Calculated properties

At the LDA level, a P_S center (site 2 of 6) in ordered HfS1.2Te0.8 in P3m1 (1-in-18 replacement) (remark: doubtful: the average over energy may be far from the value at the Fermi level itself, and can even change the other way) shows a DOS near EF (about ±0.4 eV) of 0.261 states/eV per atom.
According to BEEF-vdW, a V_Zn^{0} center (site 1 of 3) in Al3Ca2MgZn4 in P-4m2 (30-site supercell, all Δμ = 0 relative to the elemental phases) (remark: doubtful: it includes the strain energy of another functional's geometry) has a defect formation enthalpy ΔHf of 0.60 eV.